Simulation summary

| crystal | symmetry | system | functional | result | experiment |
|---|---|---|---|---|---|
| PbTeO3 | P41 | - | r2SCAN+rVV10 | calculated density 7.62 g/cm3; signed distance to the hull of all other phases (positive above) -13 meV atom⁻¹; cohesive energy 4.10 eV per atom | PbTeO3 (triclinic, P-1): density = 7.356 g/cm³ (X-ray density) |
| Sr₂Ag₁₂Al₅ | R-3m, #166 | (10-10)-oriented surface | r²SCAN | work function 3.81 eV | - |